Calculated properties

Formula; Space group; Method; Remark; Dilute-limit residual resistivity increase per at.% of excess Rh, off-stoichiometry accommodated by vacancies on the Al sublattice [μΩ-cm]; Dilute-limit residual resistivity increase per at.% of excess Al, off-stoichiometry accommodated by vacancies on the Rh sublattice [μΩ-cm]
cubic RhAl; Pm-3m; r2SCAN + defect scattering theory; "not checked against measurements; may not be converged with the cell's size"; 9.74; 10.4